Simulation summary

crystal & space group & case & method & magnetic moment per atom [μB/atom] \\
\hline
CrLaS$_{3}$(001) slab & Pnma & 19.4 Å slab & PBEsol+U & 0.60 \\
PdNi5 & P-3m1 & - & vdW-DF2 & 0.58 \\
PuRb$_{2}$Cl$_{6}$ & P-3m1 & - & PBEsol+SOC & 0.41 \\
ZnRuLaSr$_{2}$BaO$_{8}$ & Amm2 & - & PBEsol & 0.21 \\